DFT results

When SnMo3Se2Te6 (P3m1, No. 156) is calculated with revTPSS, the density of states within about 0.4 eV of the Fermi level is 0.221 states/eV per atom.
We ran PBEsol+SOC on VFeAu4 (Cmmm) (remark: doubtful) and found that its density of states within about 0.4 eV of the Fermi level is 0.842 states/eV per atom, its largest spin moment on one atom is 2.680 μB and its largest orbital moment on one atom, in size is 0.045 μB.